{"compound": "rock salt ScAs", "space_group": "Fm-3m", "method": "r2SCAN", "total magnetic moment per atom [Bohr magnetons per atom]": 0.00}